Simulation summary

1. glassy (SiO₂)₀.₈₂₄(B₂O₃)₀.₀₈₈(Y₂O₃)₀.₀₈₈: r2SCAN with HSE06's shift (remark: a learned potential made the glass) computed Tauc gap 6.87 eV, refractive index at 633 nm 1.547